Simulation summary

HgIn$_{2}$PbICl$_{3}$ [Cm] was studied in PET-OMat-S+D3(BJ) (machine-learned potential), where its cell volume per atom equals 31 Å^3/atom.
CsSnSe$_{3}$ [P$\bar{1}$] was studied in DFT-r2SCAN, where its a equals 7.160 Å, its b lattice parameter equals 7.695 Å, its lattice constant c equals 8.083 Å, its density ρ equals 4.459 g cm⁻³, its average nearest-neighbor distance equals 2.752 Å and its shortest interatomic distance d$_{min}$ equals 2.403 Å. In the lab, it shows a density of 4.762 g/cm³ (triclinic, single crystal, X-ray density).
Within rev-vdW-DF2, the (110) surface of TaWMoSi6 [I4mm] (9.1 Å film) (remark: doubtful) is found to have a density of electronic states g(E) within roughly 0.2 eV on either side of the Fermi level of 0.511 states/eV per atom.
Ba$_{3}$MnN$_{3}$ [P6$_{3}$/m] was studied in DFT-PBEsol, where its cell volume per atom equals 22 Å^3/atom.
Within SG4, the point defect Nb$_\text{Zr}$[0] in a sheet of HfZrNbS$_{6}$ (supercell of 36 atoms) is found to have an E$_{vac}$ − E$_{F}$ of 5.5 eV.
LiAgCuTaTe$_{4}$ [P222] was studied in PET-OMat-S (machine-learned potential), where its ω$_{max}$(Γ) of the simulation cell equals 331.5 cm⁻¹ and its formation energy referenced to the P$\bar{4}$2m phases of Ag$_{2}$CuTaTe$_{4}$ and Li$_{2}$CuTaTe$_{4}$ equals -5.337 meV atom⁻¹.
InGaS$_{2}$ [C2/c] was studied in HISS, where its calculated E$_{g}$ (direct) equals 1.796 eV.
Li substituting for Zn in SrAu3Zn2 [P6/mmm] (16.7% Li) was studied in r2SCAN+SOC, where its density of electronic states g(E) within roughly 0.4 eV on either side of the Fermi level equals 0.385 states/eV per atom.
A (110)-oriented surface of ZrIrCoZn [F$\bar{4}$3m] (6.5 Å thick film) was studied in DFT-HSE06 (remark: doubtful: it includes the strain energy of another functional's geometry), where its surface formation energy equals 2.3 J m-2.
Within DFT-HSE06, Ag$_{2}$AlGaSTe$_{3}$ [P1] is found to have a cell volume per atom of 28 Å^3/atom.
A (100)-oriented surface of K$_{2}$HOBr [P2$_{1}$/m] (6.3 Å thick film) was studied in DFT (LDA), where its VBM depth below vacuum equals 4.8 eV.
BaZn2AsSb [P4/nmm] was studied in optB88-vdW, where its density of electronic states g(E) within roughly 0.2 eV on either side of the Fermi level equals 0.266 states/eV per atom.
The point defect Si$_\text{Mn}$ in Cu2Sb-type MnAlGe (12.5% Si doping) was studied in DFT-PBEsol, where its a equals 3.864 Å, its lattice constant c equals 5.833 Å, its mean dopant–neighbour distance over the 12 closest atoms equals 2.627 Å and its relative change in volume per atom equals 0.927 %.
ZrMoGe [Pnma] was studied in WC, where its density of electronic states g(E) within roughly 0.4 eV on either side of the Fermi level equals 0.497 states/eV per atom.
Ga substituting for Cd in Cs3CdBr5 [I4/mcm] (1 in 4) was studied in HISS, where its calculated largest energy gap near the Fermi level equals 2.622 eV, its calculated energy gap between occupied and unoccupied states equals 1.380 eV, its net spin magnetization integrated over the cell equals 1 Bohr magnetons and its maximum atom-resolved spin moment equals 0.331 Bohr magnetons.
A neutral Rb vacancy (6-fold site) in Rb4CaBr6 [R-3c] (44-atom cell) was studied in DFT (LDA), where its net spin magnetization integrated over the cell equals 0.906 Bohr magnetons and its maximum atom-resolved spin moment equals 0.090 Bohr magnetons.